Simulation summary

formula	space group	system	functional	theoretical energy band gap [eV]
PdAgO2(001)	#10	19.6 Å thick layer	PBEsol+DMFT	0.00
Mg2Pd3Sn	#12	-	DFT-HSE06	0.00